Simulation summary

gaseous SnF4(NMe3), name: tetrafluoro(trimethylamine)tin / ωB97M-V without VV10//ωB97X-D3(BJ) / total dipole moment 7.44 D
Xe + Ta system (two neutral atoms in free space), positive sign corresponds to δ+ on Ta, lowest electronic state obtained / scalar-relativistic r2SCAN / net electric dipole at a pair distance of 0.9 Å -4.68 D / net electric dipole at a pair distance of 1 Å -3.68 D / net electric dipole at a pair distance of 1.1 Å -2.52 D / net electric dipole at a pair distance of 1.2 Å -1.76 D / net electric dipole at a pair distance of 1.3 Å -1.24 D / net electric dipole at a pair distance of 1.4 Å -0.20 D